Simulation summary

crystal  system  functional  hole eff. mass (directional harmonic avg.) [m_e]  strain energy [meV/atom]  shear stress τ [GPa]
anti-K2NiF4-type Ca₄Bi₂O  sheared by +1.2% between the [001] and [100] axes  vdW-DF-C09  0.182  0.289  0.291